Computed values

r2SCAN + SOC run on trigonal RbGeIO6 (P312), valence-band holes (remark: The holes are so heavy that they may hop rather than move in bands, which the calculation assumes) finished: (PF/τ)_max (300 K) = 9.7 ×10¹⁰ W/(m K² s), (PF/τ)_max (600 K) = 8.7 ×10¹⁰ W/(m K² s), (PF/τ)_max (900 K) = 8.1 ×10¹⁰ W/(m K² s)